tetragonal Ag2Ca3 (P4/mbm)
functional: SevenNet-l3i5 (machine-learned potential)
energy of formation: -0.30 eV/atom

hexagonal LuH3O3 (P63), -1.5% (11-20) biaxial strain
functional: PBEsol
volume: 7.9 Å³/atom

CuPt-ordered In2PAs
functional: PW91
remark: doubtful: the gap is so narrow that the bands may be crossed or inverted
theoretical smallest direct gap: 0.033 eV

tetragonal PtCo2Fe2 (I4mm)
functional: MACE-MPA-0 (machine-learned potential)
remark: doubtful: it relaxed to a cell whose proportions differ from the given one's by over 8%
bulk modulus: 203 GPa

Pt2SSe3 (P1)
functional: r²SCAN+rVV10
density of states within about 0.4 eV of the Fermi level: 0.177 states/eV per atom

H12CrN4Cl2I (C2/m)
functional: PBEsol
mean electron mass: 1.87 m_e

Bi2Te3 (bismuth telluride), 2D form
functional: LDA
electron affinity: 4.66 eV

MgZn4O5 (C2/m), -0.5% biaxial strain in the (001) plane
functional: r²SCAN0
theoretical band gap: 4.43 eV
experiment: Zn0.8Mg0.2O (alloy, wurtzite, P63mc): optical gap 3.75 eV (film, 300 K, nominal composition, Mg fraction 0.1725 by EDX, Tauc plot of absorption)

orthorhombic TiHfPb2O6 (Imm2)
functional: SevenNet-0 (machine-learned potential)
energy of formation: -2.47 eV/atom

monoclinic In3GaSb2Bi2 (Cm)
functional: PBE+D3(BJ)
remark: doubtful
density of states within about 0.2 eV of the Fermi level: 0.040 states/eV per atom

orthorhombic TaBiPb2O6 (Amm2)
functional: HSE06@PBE
remark: doubtful: the step to a band edge, which was taken from another method's bands, may not hold here
theoretical band gap: 2.37 eV

CaMgFeH6 (F-43m)
functional: LDA
mean electron mass: 0.85 m_e